Computed values

Sc2Ge2Te5 (space group P-3m1), +0.8% isotropic strain within the (10-10) plane
functional: rev-vdW-DF2
cell length c: 17.20 Å
D_calc: 5.579 g/cm³
mean nearest-neighbour distance: 2.918 Å
shortest Ge–neighbor distance in the first coordination shell: 2.967 Å
maximum first-shell Ge–neighbour separation r_max: 3.002 Å
strain along the (10-10) plane normal: -0.386 %

titanium tantalum aluminum carbide (Ti3Ta3Al2C4) (space group P3m1), -0.5% isotropic strain within the (10-10) plane
functional: DFT (PBE)
cell length c: 18.69 Å
D_calc: 8.450 g/cm³
mean nearest-neighbour distance: 2.261 Å
shortest C–neighbor distance in the first coordination shell: 2.081 Å
maximum first-shell C–neighbour separation r_max: 2.218 Å
strain along the (10-10) plane normal: 0.296 %